Simulation summary

| Compound | Symmetry | Theory | Hill-averaged shear modulus GH [GPa] | Modulus of elasticity (Hill average) [GPa] | Highest phonon frequency at q = 0 for the cell used in the calculation [cm-1] | Mixing energy relative to AgZnVO4 and AgZnVS4 in the I-4 structure [meV per atom] | Polycrystalline Poisson's ratio ν (Hill average) | Longitudinal wave speed cL in a polycrystal [km s⁻¹] |
|---|---|---|---|---|---|---|---|---|
| AgZnVS3O | P1, triclinic | DFT-PBEsol | 11.42 | 28.99 | 862.5 | -3.771 | 0.269 | 3.073 |